Calculated properties

Calculations on Al(iPr-amd)Cl2 adsorbed at the Al-terminated Ni2Al3(10-11) surface (iPr-amd: N,N'-diisopropylacetamidinate) with optB88-vdW//rev-vdW-DF2 (remark: the same calculation in rev-vdW-DF2 missed its lab check on binding energies; some starts fell apart, so it may be short-lived) yield a harmonic free energy of adsorption at 10 Pa (200 °C) of -0.25 eV, a harmonic free energy of adsorption at 10 Pa (300 °C) of 0.10 eV and a harmonic free energy of adsorption at 10 Pa (400 °C) of 0.44 eV. Calculations on CH3 on aluminum-terminated D0₂₃-structured ZrAl3(110) with RPBE//rev-vdW-DF2 (remark: the same calculation in rev-vdW-DF2 missed its lab check on binding energies) yield a harmonic free energy of adsorption at 10 Pa (200 °C) of -0.69 eV, a harmonic free energy of adsorption at 10 Pa (300 °C) of -0.46 eV and a harmonic free energy of adsorption at 10 Pa (400 °C) of -0.25 eV. Calculations on AlH2(hfac) adsorbed on Al/Cu-terminated η2-CuAl(001) (axes b < c < a) (hfac: hexafluoroacetylacetonate) with optB88-vdW//rev-vdW-DF2 (remark: the same calculation in rev-vdW-DF2 missed its lab check on binding energies) yield a harmonic free energy of adsorption at 10 Pa (200 °C) of -2.09 eV, a harmonic free energy of adsorption at 10 Pa (300 °C) of -1.78 eV and a harmonic free energy of adsorption at 10 Pa (400 °C) of -1.47 eV. With optB88-vdW//rev-vdW-DF2, we obtain for CH3CH(CH3)OH adsorbed on Pt(111) (remark: the same calculation in rev-vdW-DF2 missed its lab check on binding energies) a harmonic free energy of adsorption at 10 Pa (200 °C) of 0.41 eV, a harmonic free energy of adsorption at 10 Pa (300 °C) of 0.65 eV and a harmonic free energy of adsorption at 10 Pa (400 °C) of 0.90 eV. With optB88-vdW//rev-vdW-DF2, we obtain for Al(N(CH3)2)2(Me-amd) adsorbed on Al/Cu-terminated θ-CuAl2(101) (Me-amd: N,N'-dimethylacetamidinate) (remark: the same calculation in rev-vdW-DF2 missed its lab check on binding energies) a harmonic free energy of adsorption at 10 Pa (200 °C) of -0.50 eV, a harmonic free energy of adsorption at 10 Pa (300 °C) of -0.13 eV and a harmonic free energy of adsorption at 10 Pa (400 °C) of 0.24 eV. Calculations on Al(CH3CH(CH2)CH3)2(dmap) adsorbed on Al-terminated NiAl(100) (dmap: 1-dimethylamino-2-propoxide) with optB88-vdW//rev-vdW-DF2 (remark: the same calculation in rev-vdW-DF2 missed its lab check on binding energies) yield a harmonic free energy of adsorption at 10 Pa (200 °C) of -1.29 eV, a harmonic free energy of adsorption at 10 Pa (300 °C) of -0.97 eV and a harmonic free energy of adsorption at 10 Pa (400 °C) of -0.65 eV. Calculations on AlH2Cl adsorbed on Al/Ru-terminated RuAl(110) with optB88-vdW//rev-vdW-DF2 (remark: the same calculation in rev-vdW-DF2 missed its lab check on binding energies) yield a harmonic free energy of adsorption at 10 Pa (200 °C) of -2.44 eV, a harmonic free energy of adsorption at 10 Pa (300 °C) of -2.20 eV and a harmonic free energy of adsorption at 10 Pa (400 °C) of -1.96 eV. With r2SCAN+rVV10//rev-vdW-DF2, we obtain for CH3CCH on Rh(100) (remark: the same calculation in rev-vdW-DF2 missed its lab check on binding energies) a harmonic free energy of adsorption at 10 Pa (200 °C) of -2.34 eV, a harmonic free energy of adsorption at 10 Pa (300 °C) of -2.07 eV and a harmonic free energy of adsorption at 10 Pa (400 °C) of -1.81 eV. With r2SCAN+rVV10//rev-vdW-DF2, we obtain for the CH3CHCH2 adsorbate on the Si/Ti-terminated Ti5Si3(0001) facet (remark: the same calculation in rev-vdW-DF2 missed its lab check on binding energies; run without spin, with rev-vdW-DF2's change with spin added; the program warned about an electronic state) a harmonic free energy of adsorption at 10 Pa (200 °C) of -0.73 eV, a harmonic free energy of adsorption at 10 Pa (300 °C) of -0.45 eV and a harmonic free energy of adsorption at 10 Pa (400 °C) of -0.19 eV. With RPBE//rev-vdW-DF2, we obtain for CH3NC(CH3)NCH2 on the Ni/Si-terminated NiSi(010) surface (b < a < c setting) (remark: the same calculation in rev-vdW-DF2 missed its lab check on binding energies) a harmonic free energy of adsorption at 10 Pa (200 °C) of -0.81 eV, a harmonic free energy of adsorption at 10 Pa (300 °C) of -0.49 eV and a harmonic free energy of adsorption at 10 Pa (400 °C) of -0.17 eV. Calculations on CH2CF2 adsorbed on Ir(100) with r2SCAN+rVV10//rev-vdW-DF2 (remark: the same calculation in rev-vdW-DF2 missed its lab check on binding energies) yield a harmonic free energy of adsorption at 10 Pa (200 °C) of -0.65 eV, a harmonic free energy of adsorption at 10 Pa (300 °C) of -0.39 eV and a harmonic free energy of adsorption at 10 Pa (400 °C) of -0.13 eV.